Relaxed structures from a DFT study of these cases:
- the reaction YCl3* + en(g) → YCl3(en)* (en = ethylenediamine) at a top Y atom (originally bonded to 5 O) on bare bixbyite Y2O3(111)
- the reaction YCl3(en)* + 3 H* (on O) → Y vacancy holding 3 H + YCl3(en)(g) (en = ethylenediamine) at a top Y atom (originally bonded to 5 O) on bare bixbyite Y2O3(111)
- the reaction Y* + 3 HCl(g) + en(g) → Y vacancy holding 3 H + YCl3(en)(g) (en = ethylenediamine) at a top Y atom (originally bonded to 5 O) on bare bixbyite Y2O3(111)
- the etch reaction 1/2 Y2O3(s) + 3 HCl(g) + en(g) → YCl3(en)(g) + 1.5 H2O(g) (en = ethylenediamine) of bulk Y2O3 (Ia-3)
- a top Y atom (originally bonded to 5 O) carrying 3 Cl (the surface has 3 H on its O atoms) on bare bixbyite Y2O3(111)
- a top Y atom (originally bonded to 5 O) carrying 3 Cl and 1 en (the surface has 3 H on its O atoms; en = ethylenediamine) on bare bixbyite Y2O3(111)

They can include metastable forms and reference structures, such as a clean host or a free molecule. Learned potentials proposed many of the starting structures, and made any amorphous part.

A slab (C2Cl3H11N2O72Y48), relaxed in r2SCAN+rVV10 with the first 40 atoms held:
138
Lattice="14.9658 0 0 -7.4829 12.9608 0 0 0 27.5" pbc="T T F"
O -0.028 6.558 6
O -1.793 9.699 6
O 1.81 9.658 6
O 3.585 6.307 6.317
O -3.818 6.697 6.316
O 0.222 12.912 6.317
O 9.199 3.11 6.449
O 7.665 6.412 6.45
O 10.955 0.029 6.457
O 5.573 3.434 6.451
O 2.027 3.454 6.459
O 9.457 9.473 6.458
Y -0.003 8.639 6.75
Y 7.278 2.026 6.811
Y 9.565 5.29 6.811
Y 5.596 5.64 6.811
Y -1.866 5.791 6.893
Y 3.394 8.45 6.894
Y -1.538 11.675 6.894
Y 11.103 2.109 7.04
Y 3.754 2.286 7.041
Y 1.62 5.534 7.039
Y 7.582 8.562 7.041
Y -3.504 8.785 7.039
Y 1.873 11.597 7.039
Y 0.318 2.337 7.259
Y -5.621 11.512 7.259
Y 5.294 12.068 7.259
O 1.976 0.774 7.368
O 13.301 1.325 7.368
O 7.161 10.857 7.368
O 5.379 0.816 7.641
O 11.563 4.25 7.64
O 5.496 7.889 7.642
O -0.355 4.382 7.806
O 3.86 10.463 7.805
O -3.515 11.071 7.805
O -1.696 7.598 8.076
O 1.743 7.694 8.076
O -0.058 10.624 8.076
O 7.53 2.275 8.988
O 5.663 5.274 8.981
O 9.201 5.433 8.968
O 11.023 1.903 9.223
O 3.625 2.481 9.219
O 7.819 8.568 9.203
O 1.996 5.143 9.365
O -4.058 8.655 9.353
O -5.808 11.652 9.438
O 2.042 12.148 9.355
O 0.274 2.107 9.458
O 5.529 12.156 9.455
Y 2.143 0.88 9.827
Y 5.618 1.314 9.846
Y 10.991 4.168 9.829
Y 5.853 7.429 9.807
Y 7.183 10.651 9.808
Y 13.096 1.399 9.902
Y 0.002 4.327 9.999
Y -3.749 10.799 9.997
Y 3.721 10.79 9.98
Y 7.496 4.303 10.051
Y 3.943 4.48 10.206
Y 1.819 7.282 10.202
Y 9.364 7.3 10.226
Y -2.137 7.769 10.168
Y 0.313 10.952 10.193
Y 9.133 1.234 10.318
O -1.715 9.942 10.549
O -0.287 6.533 10.62
O 5.47 9.448 10.647
O 1.997 9.47 10.632
O -1.991 3.522 10.716
O -3.442 12.93 10.683
O 11.341 6.185 10.819
O 3.932 6.764 10.801
O 7.19 0.068 10.929
O 9.285 3.418 10.985
O 5.726 3.218 11.07
O 7.411 6.36 11.081
O 1.689 1.025 11.959
O 7.574 10.866 11.98
O 13.046 1.011 12.108
O -3.982 10.522 12.23
O 3.746 11.08 12.164
O 0.355 4.242 12.251
O 9.548 0.685 12.372
H 8.408 3.651 12.396
O 3.407 4.4 12.396
O 9.499 7.822 12.411
O 0.255 10.618 12.509
O 1.623 7.39 12.744
O -1.946 7.868 12.702
Y -1.866 10.082 12.731
Y -0.295 6.323 12.788
Y 2.21 9.641 12.896
Y 5.594 9.998 12.887
Y -1.495 3.131 12.953
Y -3.678 6.451 12.978
Y 3.784 6.587 12.976
Y -3.894 12.837 12.989
Y 1.925 2.826 13.131
O 7.757 3.941 13.104
Y 5.415 3.508 13.202
Y 9.104 9.946 13.156
Y 0.208 12.718 13.151
Y 7.729 6.361 13.279
Y 3.916 12.906 13.285
Y 7.475 12.951 13.288
O 5.636 5.678 13.549
O -1.895 12.093 13.548
O -2.019 5.159 13.625
O 4.057 8.642 13.6
O 3.883 1.968 13.666
O 0.07 2.07 14.035
O 7.277 8.62 14.008
O 5.723 11.836 14.027
O -5.664 11.921 14.025
O 9.683 5.546 14.056
O 2.075 11.637 14.378
Cl 11.428 2.241 14.856
H 6.877 8.546 14.883
Y 9.101 3.758 14.986
Cl 7.15 1.705 15.072
H 2.078 11.54 15.334
H 11.666 4.937 15.955
Cl 7.425 5.399 16.197
N 10.825 4.819 16.516
H 10.402 5.731 16.656
H 9.581 1.858 17.311
N 9.122 2.763 17.346
H 8.15 2.591 17.582
H 11.75 3.299 17.581
C 11.085 4.141 17.788
C 9.767 3.632 18.345
H 9.093 4.474 18.519
H 11.581 4.778 18.53
H 9.932 3.126 19.302

A slab (C2Cl3H11N2O72Y48), relaxed in r2SCAN+rVV10 with the first 40 atoms held:
138
Lattice="14.9658 0 0 -7.4829 12.9608 0 0 0 27.5" pbc="T T F"
O -0.028 6.558 6
O -1.793 9.699 6
O 1.81 9.658 6
O 3.585 6.307 6.317
O -3.818 6.697 6.316
O 0.222 12.912 6.317
O 9.199 3.11 6.449
O 7.665 6.412 6.45
O 10.955 0.029 6.457
O 5.573 3.434 6.451
O 2.027 3.454 6.459
O 9.457 9.473 6.458
Y -0.003 8.639 6.75
Y 7.278 2.026 6.811
Y 9.565 5.29 6.811
Y 5.596 5.64 6.811
Y -1.866 5.791 6.893
Y 3.394 8.45 6.894
Y -1.538 11.675 6.894
Y 11.103 2.109 7.04
Y 3.754 2.286 7.041
Y 1.62 5.534 7.039
Y 7.582 8.562 7.041
Y -3.504 8.785 7.039
Y 1.873 11.597 7.039
Y 0.318 2.337 7.259
Y -5.621 11.512 7.259
Y 5.294 12.068 7.259
O 1.976 0.774 7.368
O 13.301 1.325 7.368
O 7.161 10.857 7.368
O 5.379 0.816 7.641
O 11.563 4.25 7.64
O 5.496 7.889 7.642
O -0.355 4.382 7.806
O 3.86 10.463 7.805
O -3.515 11.071 7.805
O -1.696 7.598 8.076
O 1.743 7.694 8.076
O -0.058 10.624 8.076
O 7.525 2.284 8.992
O 5.652 5.266 8.994
O 9.202 5.417 8.961
O 11.022 1.901 9.221
O 3.634 2.484 9.221
O 7.819 8.579 9.201
O -4.05 8.653 9.331
O 1.998 5.131 9.38
O -5.808 11.663 9.435
O 2.036 12.147 9.357
O 5.514 12.161 9.45
O 0.275 2.102 9.465
Y 2.146 0.891 9.818
Y 5.626 1.319 9.838
Y 10.994 4.168 9.824
Y 5.855 7.439 9.822
Y 7.165 10.662 9.817
Y 13.088 1.393 9.899
Y -0.002 4.325 9.995
Y -3.758 10.785 9.981
Y 3.723 10.783 9.995
Y 7.507 4.323 10.066
Y 3.946 4.475 10.231
Y 1.812 7.282 10.206
Y 9.37 7.299 10.2
Y -2.145 7.763 10.166
Y 0.307 10.951 10.191
Y 9.13 1.232 10.314
O -0.297 6.525 10.617
O 1.979 9.468 10.632
O -1.726 9.938 10.553
O -1.988 3.52 10.715
O 5.465 9.446 10.659
O -3.448 12.927 10.666
O 11.349 6.171 10.812
O 3.917 6.745 10.819
O 7.175 0.067 10.92
O 9.298 3.418 10.986
O 5.737 3.214 11.107
O 7.43 6.382 11.062
O 7.539 11.01 11.947
O 1.795 1.113 11.993
O 13.033 1.018 12.107
O -3.997 10.559 12.217
O 3.718 11.084 12.169
O 0.356 4.239 12.262
O 9.592 7.861 12.333
O 9.519 0.68 12.367
H 8.463 3.694 12.367
O 3.449 4.333 12.47
O 0.221 10.631 12.515
O 1.598 7.378 12.728
O -1.961 7.876 12.706
Y -1.89 10.086 12.731
Y -0.323 6.334 12.783
Y -1.538 3.137 12.944
Y 2.194 9.658 12.895
Y -3.965 12.727 12.909
Y -3.704 6.47 12.983
Y 3.759 6.607 12.99
Y 5.627 9.949 12.965
O 7.817 3.994 13.081
Y 8.999 9.917 13.128
Y 0.186 12.729 13.137
Y 1.852 2.879 13.17
Y 5.55 3.635 13.217
Y 7.712 6.594 13.287
Y 3.897 12.895 13.283
Y 7.427 12.942 13.291
O 5.654 5.738 13.482
O -1.951 12.129 13.545
O -2.038 5.163 13.613
O 3.99 8.642 13.604
O 7.28 8.683 13.703
O 3.906 1.978 13.983
O 0.04 2.093 14.039
O -5.692 11.93 14.005
O 5.701 11.863 14.051
O 9.635 5.726 14.183
O 2.04 11.659 14.385
H 4.276 1.634 14.805
Cl 11.361 2.303 14.788
Cl 7.037 1.751 15.01
Y 9.064 3.876 14.993
H 2.057 11.536 15.338
H 11.623 4.969 16.043
Cl 7.193 5.179 16.236
N 10.782 4.829 16.598
H 10.387 5.743 16.799
H 9.569 1.794 17.196
N 9.102 2.692 17.276
H 8.129 2.505 17.488
H 11.715 3.243 17.56
C 11.042 4.063 17.821
C 9.726 3.505 18.332
H 9.039 4.328 18.549
H 11.527 4.65 18.609
H 9.89 2.947 19.261

A slab (C2Cl3H11N2O72Y48), relaxed in r2SCAN+rVV10 with the first 40 atoms held:
138
Lattice="14.9658 0 0 -7.4829 12.9608 0 0 0 27.5" pbc="T T F"
O -0.028 6.558 6
O -1.793 9.699 6
O 1.81 9.658 6
O 3.585 6.307 6.317
O -3.818 6.697 6.316
O 0.222 12.912 6.317
O 9.199 3.11 6.449
O 7.665 6.412 6.45
O 10.955 0.029 6.457
O 5.573 3.434 6.451
O 2.027 3.454 6.459
O 9.457 9.473 6.458
Y -0.003 8.639 6.75
Y 7.278 2.026 6.811
Y 9.565 5.29 6.811
Y 5.596 5.64 6.811
Y -1.866 5.791 6.893
Y 3.394 8.45 6.894
Y -1.538 11.675 6.894
Y 11.103 2.109 7.04
Y 3.754 2.286 7.041
Y 1.62 5.534 7.039
Y 7.582 8.562 7.041
Y -3.504 8.785 7.039
Y 1.873 11.597 7.039
Y 0.318 2.337 7.259
Y -5.621 11.512 7.259
Y 5.294 12.068 7.259
O 1.976 0.774 7.368
O 13.301 1.325 7.368
O 7.161 10.857 7.368
O 5.379 0.816 7.641
O 11.563 4.25 7.64
O 5.496 7.889 7.642
O -0.355 4.382 7.806
O 3.86 10.463 7.805
O -3.515 11.071 7.805
O -1.696 7.598 8.076
O 1.743 7.694 8.076
O -0.058 10.624 8.076
O 7.555 2.295 9.009
O 5.676 5.265 8.989
O 9.2 5.376 8.99
O 11.003 1.927 9.228
O 3.619 2.481 9.215
O 7.818 8.57 9.199
O -4.06 8.649 9.344
O 2.041 12.136 9.345
O 1.994 5.144 9.355
O -5.81 11.652 9.436
O 0.269 2.101 9.456
O 5.524 12.157 9.452
Y 2.141 0.879 9.831
Y 5.609 1.315 9.847
Y 11.04 4.187 9.799
Y 5.846 7.436 9.808
Y 7.183 10.652 9.812
Y 13.098 1.397 9.903
Y 0.014 4.323 10.003
Y -3.755 10.794 9.999
Y 3.727 10.775 9.983
Y 7.438 4.32 10.104
Y 3.928 4.48 10.217
Y 1.812 7.283 10.202
Y 9.36 7.295 10.222
Y -2.142 7.766 10.171
Y 0.302 10.928 10.193
Y 9.125 1.162 10.279
O -1.72 9.937 10.545
O -0.294 6.527 10.61
O 1.996 9.47 10.625
O 5.469 9.45 10.649
O -1.988 3.525 10.7
O -3.441 12.929 10.676
O 11.338 6.173 10.809
O 3.923 6.77 10.787
O 7.186 0.051 10.901
O 5.706 3.216 11.06
O 9.341 3.408 11.089
O 7.403 6.371 11.057
O 1.691 1.029 11.958
H 8.924 3.538 11.99
O 7.57 10.87 11.979
O 13.05 1.016 12.097
O 0.357 4.241 12.246
O -3.983 10.522 12.225
O 3.743 11.084 12.159
O 9.542 0.677 12.331
O 3.387 4.414 12.383
O 9.51 7.831 12.379
O 0.247 10.617 12.501
O 1.604 7.408 12.729
O -1.947 7.867 12.688
Y -1.874 10.079 12.731
Y -0.302 6.322 12.782
Y 2.204 9.65 12.896
Y 5.593 9.997 12.899
Y -1.489 3.131 12.958
Y -3.686 6.456 12.984
Y 3.758 6.594 12.97
Y -3.891 12.846 12.991
Y 1.944 2.832 13.137
O 7.728 4.007 13.104
Y 0.198 12.719 13.138
Y 5.48 3.539 13.219
Y 9.1 9.938 13.153
Y 7.712 6.314 13.275
Y 3.916 12.914 13.275
Y 7.481 12.953 13.29
O 5.599 5.716 13.532
O -1.896 12.089 13.537
O 3.898 1.973 13.648
O -2.018 5.16 13.603
O 4.039 8.654 13.597
O 0.075 2.071 14.034
O 7.275 8.633 14
O 5.714 11.847 14.021
O -5.662 11.919 14.02
O 9.689 5.58 14.07
O 2.063 11.66 14.365
Cl 11.378 2.273 14.785
Y 8.998 3.762 14.9
H 6.901 8.531 14.883
Cl 7.07 1.679 15.026
H 2.064 11.564 15.321
H 11.567 4.919 15.996
Cl 7.372 5.438 16.179
N 10.714 4.778 16.53
H 10.274 5.681 16.675
H 9.449 1.806 17.225
N 8.992 2.712 17.27
H 8.018 2.534 17.484
H 11.616 3.235 17.58
C 10.947 4.073 17.79
C 9.617 3.553 18.304
H 8.941 4.392 18.483
H 11.424 4.691 18.56
H 9.761 3.025 19.254

A slab (C2Cl3H11N2O72Y48), relaxed in r2SCAN+rVV10 with the first 40 atoms held:
138
Lattice="14.9658 0 0 -7.4829 12.9608 0 0 0 27.5" pbc="T T F"
O -0.028 6.558 6
O -1.793 9.699 6
O 1.81 9.658 6
O 3.585 6.307 6.317
O -3.818 6.697 6.316
O 0.222 12.912 6.317
O 9.199 3.11 6.449
O 7.665 6.412 6.45
O 10.955 0.029 6.457
O 5.573 3.434 6.451
O 2.027 3.454 6.459
O 9.457 9.473 6.458
Y -0.003 8.639 6.75
Y 7.278 2.026 6.811
Y 9.565 5.29 6.811
Y 5.596 5.64 6.811
Y -1.866 5.791 6.893
Y 3.394 8.45 6.894
Y -1.538 11.675 6.894
Y 11.103 2.109 7.04
Y 3.754 2.286 7.041
Y 1.62 5.534 7.039
Y 7.582 8.562 7.041
Y -3.504 8.785 7.039
Y 1.873 11.597 7.039
Y 0.318 2.337 7.259
Y -5.621 11.512 7.259
Y 5.294 12.068 7.259
O 1.976 0.774 7.368
O 13.301 1.325 7.368
O 7.161 10.857 7.368
O 5.379 0.816 7.641
O 11.563 4.25 7.64
O 5.496 7.889 7.642
O -0.355 4.382 7.806
O 3.86 10.463 7.805
O -3.515 11.071 7.805
O -1.696 7.598 8.076
O 1.743 7.694 8.076
O -0.058 10.624 8.076
O 7.525 2.285 8.993
O 5.654 5.273 8.992
O 9.19 5.421 8.969
O 11.02 1.905 9.227
O 3.629 2.484 9.223
O 7.819 8.566 9.205
O -4.055 8.646 9.339
O 2.007 5.143 9.372
O -5.807 11.65 9.431
O 2.038 12.149 9.357
O 0.274 2.108 9.457
O 5.52 12.163 9.451
Y 2.141 0.874 9.826
Y 5.617 1.304 9.841
Y 10.988 4.159 9.832
Y 5.854 7.45 9.814
Y 7.171 10.664 9.819
Y 13.095 1.397 9.903
Y 0.003 4.324 9.995
Y -3.756 10.792 9.999
Y 3.728 10.792 9.995
Y 7.498 4.306 10.068
Y 3.952 4.477 10.208
Y 1.816 7.287 10.192
Y 9.377 7.295 10.195
Y -2.135 7.766 10.165
Y 0.311 10.95 10.193
Y 9.129 1.232 10.326
O -1.717 9.936 10.547
O -0.279 6.536 10.617
O 1.995 9.465 10.635
O -1.984 3.525 10.715
O 5.469 9.448 10.654
O -3.446 12.925 10.674
O 11.356 6.168 10.804
O 3.933 6.757 10.834
O 7.181 0.065 10.926
O 9.276 3.429 11.01
O 5.731 3.202 11.096
O 7.379 6.371 11.109
O 1.698 1.042 11.957
O 7.551 10.981 11.95
O 13.04 1.022 12.109
O 0.384 4.244 12.243
O -3.987 10.519 12.219
O 3.738 11.08 12.171
O 9.582 7.81 12.349
O 9.536 0.662 12.365
O 3.494 4.409 12.442
H 8.338 3.748 12.458
O 0.242 10.611 12.507
O -1.944 7.855 12.697
Y -1.885 10.076 12.73
Y -0.3 6.316 12.783
O 1.627 7.37 12.753
Y -1.489 3.124 12.949
Y 2.216 9.676 12.899
Y -3.661 6.441 12.97
Y 3.698 6.624 12.982
Y 5.652 9.95 12.963
Y -3.919 12.796 12.98
Y 1.923 2.82 13.134
Y 9.028 9.93 13.135
Y 0.2 12.706 13.149
Y 5.394 3.413 13.213
O 7.7 4.072 13.154
Y 7.823 6.608 13.265
Y 3.921 12.896 13.284
Y 7.463 12.941 13.289
O -1.905 12.089 13.547
O -2.005 5.151 13.62
O 4.016 8.629 13.602
O 3.888 1.94 13.669
O 7.295 8.651 13.709
O 5.533 5.668 13.947
O 0.082 2.086 14.035
O -5.68 11.915 14.017
O 5.715 11.853 14.046
O 9.67 5.68 14.152
O 2.061 11.64 14.387
Cl 11.358 2.309 14.781
H 5.811 5.738 14.877
Cl 7.129 1.747 15.024
Y 9.063 3.859 15.007
H 2.073 11.524 15.34
H 11.643 4.95 16.001
Cl 7.353 5.358 16.368
N 10.81 4.826 16.571
H 10.427 5.746 16.768
H 9.572 1.832 17.219
N 9.113 2.734 17.312
H 11.744 3.244 17.539
H 8.147 2.547 17.557
C 11.086 4.076 17.801
C 9.775 3.543 18.349
H 9.107 4.377 18.579
H 11.595 4.67 18.568
H 9.953 2.986 19.276

A slab (C2Cl3H11N2O72Y48), relaxed in r2SCAN+rVV10 with the first 40 atoms held:
138
Lattice="14.9658 0 0 -7.4829 12.9608 0 0 0 27.5" pbc="T T F"
O -0.028 6.558 6
O -1.793 9.699 6
O 1.81 9.658 6
O 3.585 6.307 6.317
O -3.818 6.697 6.316
O 0.222 12.912 6.317
O 9.199 3.11 6.449
O 7.665 6.412 6.45
O 10.955 0.029 6.457
O 5.573 3.434 6.451
O 2.027 3.454 6.459
O 9.457 9.473 6.458
Y -0.003 8.639 6.75
Y 7.278 2.026 6.811
Y 9.565 5.29 6.811
Y 5.596 5.64 6.811
Y -1.866 5.791 6.893
Y 3.394 8.45 6.894
Y -1.538 11.675 6.894
Y 11.103 2.109 7.04
Y 3.754 2.286 7.041
Y 1.62 5.534 7.039
Y 7.582 8.562 7.041
Y -3.504 8.785 7.039
Y 1.873 11.597 7.039
Y 0.318 2.337 7.259
Y -5.621 11.512 7.259
Y 5.294 12.068 7.259
O 1.976 0.774 7.368
O 13.301 1.325 7.368
O 7.161 10.857 7.368
O 5.379 0.816 7.641
O 11.563 4.25 7.64
O 5.496 7.889 7.642
O -0.355 4.382 7.806
O 3.86 10.463 7.805
O -3.515 11.071 7.805
O -1.696 7.598 8.076
O 1.743 7.694 8.076
O -0.058 10.624 8.076
O 7.6 2.272 9.017
O 5.694 5.273 8.961
O 9.203 5.354 9.001
O 3.613 2.472 9.196
O 7.828 8.56 9.201
O 10.962 1.938 9.258
O 1.991 5.134 9.329
O -4.062 8.643 9.344
O -5.804 11.665 9.42
O 2.046 12.148 9.408
O 0.262 2.094 9.456
O 5.536 12.152 9.453
Y 2.132 0.878 9.794
Y 5.632 1.31 9.829
Y 5.844 7.449 9.785
Y 13.075 1.39 9.892
Y 10.983 4.176 9.887
Y 7.206 10.658 9.855
Y -0.001 4.324 9.979
Y -3.752 10.788 9.987
Y 3.729 10.771 10.004
Y 7.474 4.292 10.064
Y 3.933 4.482 10.15
Y 1.837 7.274 10.2
Y 9.383 7.269 10.193
Y -2.114 7.764 10.172
Y 0.27 10.894 10.246
Y 9.11 1.169 10.349
O -0.25 6.507 10.564
O 1.986 9.455 10.637
O -1.769 9.947 10.596
O 4.048 0.004 10.666
O -2.014 3.514 10.694
O 5.503 9.447 10.665
O 3.954 6.729 10.792
O 7.193 0.019 10.871
O 11.34 6.206 10.867
O 5.682 3.257 10.972
O 7.359 6.348 11.056
O 9.231 3.458 11.333
O 1.658 0.965 11.941
O 7.656 10.935 12.012
O 13.04 0.982 12.078
O 0.318 4.214 12.221
O -4.093 10.621 12.168
O 3.744 11.089 12.154
O 3.341 4.342 12.322
O 9.46 7.731 12.342
O 9.527 0.848 12.537
O -1.817 7.84 12.499
O 0.17 10.59 12.587
Y -0.263 6.297 12.739
O 1.677 7.312 12.72
Y -2.013 10.023 12.845
Y -1.561 3.153 12.932
Y 2.21 9.618 12.923
Y 5.661 9.953 12.944
Y -3.93 12.835 12.879
Y 3.79 6.514 12.957
Y 14.816 0.006 13.142
Y 1.832 2.799 13.095
Y 5.27 3.312 13.11
Y -3.579 6.716 13.067
O 7.038 2.054 13.185
Y 7.534 6.699 13.186
Y 9.159 9.753 13.243
Y -0.036 12.785 13.172
Y 3.881 12.785 13.439
Y 8.969 2.737 13.546
O -2.055 5.226 13.528
O 4.092 8.547 13.485
O 5.718 5.482 13.585
O -2.04 12.082 13.577
O 3.737 1.906 13.724
O 7.28 8.677 13.786
O 0.011 2.044 13.989
O 5.741 11.838 14.052
O -5.695 11.932 14.235
O -3.772 8.816 14.313
O 2.41 11.309 14.425
Cl 9.498 5.383 14.52
Cl 11.507 2.301 14.712
H 6.472 4.342 15.099
H 1.971 11.601 15.23
H -5.63 12.125 15.174
H -3.649 8.819 15.266
Cl 8.294 0.589 15.65
H 6.716 2.762 15.626
N 7.12 3.694 15.554
H 7.815 5.225 16.779
N 9.584 3.183 16.892
C 7.384 4.227 16.9
H 10.051 2.313 17.1
H 10.234 3.942 17.053
H 6.466 4.339 17.491
C 8.355 3.336 17.651
H 7.909 2.345 17.762
H 8.494 3.744 18.663

A slab (C2Cl3H11N2O72Y48), relaxed in r2SCAN+rVV10 with the first 40 atoms held:
138
Lattice="14.9658 0 0 -7.4829 12.9608 0 0 0 27.5" pbc="T T F"
O -0.028 6.558 6
O -1.793 9.699 6
O 1.81 9.658 6
O 3.585 6.307 6.317
O -3.818 6.697 6.316
O 0.222 12.912 6.317
O 9.199 3.11 6.449
O 7.665 6.412 6.45
O 10.955 0.029 6.457
O 5.573 3.434 6.451
O 2.027 3.454 6.459
O 9.457 9.473 6.458
Y -0.003 8.639 6.75
Y 7.278 2.026 6.811
Y 9.565 5.29 6.811
Y 5.596 5.64 6.811
Y -1.866 5.791 6.893
Y 3.394 8.45 6.894
Y -1.538 11.675 6.894
Y 11.103 2.109 7.04
Y 3.754 2.286 7.041
Y 1.62 5.534 7.039
Y 7.582 8.562 7.041
Y -3.504 8.785 7.039
Y 1.873 11.597 7.039
Y 0.318 2.337 7.259
Y -5.621 11.512 7.259
Y 5.294 12.068 7.259
O 1.976 0.774 7.368
O 13.301 1.325 7.368
O 7.161 10.857 7.368
O 5.379 0.816 7.641
O 11.563 4.25 7.64
O 5.496 7.889 7.642
O -0.355 4.382 7.806
O 3.86 10.463 7.805
O -3.515 11.071 7.805
O -1.696 7.598 8.076
O 1.743 7.694 8.076
O -0.058 10.624 8.076
O 7.593 2.272 9.007
O 5.677 5.265 8.971
O 9.205 5.366 8.989
O 10.971 1.937 9.247
O 3.624 2.48 9.208
O 7.823 8.563 9.204
O -4.064 8.635 9.338
O 0.259 2.098 9.45
O 2.008 5.128 9.352
O -5.812 11.663 9.416
O 2.045 12.141 9.394
O 5.531 12.153 9.457
Y 2.131 0.878 9.781
Y 5.84 7.446 9.788
Y 5.631 1.313 9.852
Y 13.079 1.394 9.885
Y 10.996 4.19 9.859
Y 7.203 10.656 9.858
Y 0.009 4.326 9.98
Y 7.454 4.298 10.045
Y -3.759 10.781 9.981
Y 3.725 10.763 10
Y 3.949 4.465 10.218
Y 1.842 7.272 10.207
Y 9.38 7.267 10.195
Y -2.118 7.762 10.173
Y 9.104 1.155 10.299
Y 0.254 10.903 10.252
O -0.249 6.508 10.565
O 1.981 9.462 10.647
O -1.775 9.943 10.589
O -3.449 12.956 10.635
O -2.011 3.513 10.694
O 5.493 9.444 10.671
O 3.958 6.73 10.816
O 7.211 0.036 10.888
O 11.335 6.203 10.875
O 5.723 3.237 11.045
O 7.368 6.35 11.042
O 9.249 3.48 11.249
O 1.632 0.966 11.921
O 7.646 10.936 12.015
O 13.033 0.989 12.084
O 0.315 4.219 12.224
O -4.113 10.601 12.157
O 3.731 11.09 12.158
O 3.348 4.354 12.394
O 9.459 7.721 12.353
O 9.568 0.884 12.491
O -1.832 7.835 12.499
O 0.155 10.574 12.574
Y -0.268 6.305 12.739
O 1.663 7.332 12.715
Y -2.021 10.033 12.839
Y -3.947 12.829 12.842
Y -1.546 3.16 12.932
Y 2.185 9.645 12.921
Y 5.649 9.948 12.949
Y 3.791 6.53 12.984
Y 14.826 0.003 13.145
Y 1.84 2.796 13.093
Y -3.587 6.72 13.081
Y 7.52 6.702 13.181
Y 9.153 9.747 13.248
Y 5.297 3.308 13.274
Y 0.019 12.754 13.254
O 7.157 2.083 13.393
Y 9.09 2.802 13.361
O -2.032 12.117 13.431
Y 3.914 12.813 13.383
O -2.07 5.219 13.531
O 5.721 5.527 13.545
O 4.053 8.585 13.535
O 3.714 1.87 13.695
O 7.266 8.681 13.781
O 0.012 2.042 13.992
O 5.729 11.84 14.049
O -5.703 11.928 14.231
O -3.783 8.817 14.321
O 2.204 11.563 14.318
Cl 9.443 5.361 14.569
Cl 11.499 2.296 14.751
H 1.8 11.653 15.193
H -5.613 12.13 15.167
H -3.646 8.833 15.273
H 6.207 2.096 15.586
H 6.929 4.658 15.553
N 5.715 2.972 15.774
N 8.691 2.619 16.024
Cl -0.105 12.66 16.011
H 8.355 1.648 16.052
C 6.635 3.971 16.35
H 9.639 2.574 16.382
H 4.978 2.732 16.425
C 7.884 3.399 16.987
H 6.09 4.57 17.082
H 8.492 4.233 17.346
H 7.618 2.784 17.856
